Q: What does DFT (r2SCAN) give for TaPdZn2 (#123)?
A: The states at Fermi level with spin-orbit coupling is 0.37 per eV per atom.

Q: What does DFT (r2SCAN) give for BaCoAuP (#129)?
A: The states at Fermi level with spin-orbit coupling is 0.56 per eV per atom.

Task: estimate the DFT (r2SCAN) result for Ni5Ir3 (Cmmm).
Answer: states at Fermi level with spin-orbit coupling 1.24 per eV per atom and cohesive energy with spin-orbit coupling 5.21 eV/atom

Task: estimate the DFT (r2SCAN) result for Y4NiIr3 (#47).
Answer: states at Fermi level with spin-orbit coupling 0.43 per eV per atom and cohesive energy with spin-orbit coupling 5.73 eV/atom

Task: estimate the DFT (r2SCAN) result for Ca8PtZn2 (#8).
Answer: states at Fermi level with spin-orbit coupling 0.77 per eV per atom and cohesive energy with spin-orbit coupling 2.50 eV/atom

Task: estimate the r2SCAN+rVV10 result for La4BiSb2N2 (#12).
Answer: states at Fermi level with spin-orbit coupling 0.19 per eV per atom

Q: What does DFT (r2SCAN) give for NbPt2 (#71)?
A: The states at Fermi level with spin-orbit coupling is 0.53 per eV per atom and the cohesive energy with spin-orbit coupling is 6.30 eV/atom.

Q: What does DFT (r2SCAN) give for V4Fe4Ir5 (#87)?
A: The states at Fermi level with spin-orbit coupling is 0.79 per eV per atom and the cohesive energy with spin-orbit coupling is 5.61 eV/atom.

Task: estimate the DFT (r2SCAN) result for TaV2Rh (#131).
Answer: states at Fermi level with spin-orbit coupling 0.58 per eV per atom and cohesive energy with spin-orbit coupling 5.80 eV/atom

Task: estimate the DFT (r2SCAN) result for Hf2Fe (#227).
Answer: states at Fermi level with spin-orbit coupling 0.66 per eV per atom and cohesive energy with spin-orbit coupling 5.61 eV/atom

Q: What does DFT (r2SCAN) give for Ti8Bi9 (P4/nmm)?
A: The states at Fermi level with spin-orbit coupling is 0.55 per eV per atom.

Task: estimate the DFT (r2SCAN) result for Ta4Nb7 (#2).
Answer: states at Fermi level with spin-orbit coupling 1.34 per eV per atom and cohesive energy with spin-orbit coupling 6.78 eV/atom

Q: What does DFT (r2SCAN) give for ThGe (Fm-3m)?
A: The states at Fermi level with spin-orbit coupling is 0.18 per eV per atom.

Q: What does DFT (r2SCAN) give for ScTaRuRh (#216)?
A: The states at Fermi level with spin-orbit coupling is 0.76 per eV per atom and the cohesive energy with spin-orbit coupling is 6.37 eV/atom.

Q: What does DFT (r2SCAN) give for Pr5Sn3 (#193) (remark: 4f levels left out)?
A: The states at Fermi level with spin-orbit coupling is 0.77 per eV per atom.

Task: estimate the DFT (r2SCAN) result for C14 Laves phase TaFe2.
Answer: states at Fermi level with spin-orbit coupling 0.86 per eV per atom and cohesive energy with spin-orbit coupling 5.66 eV/atom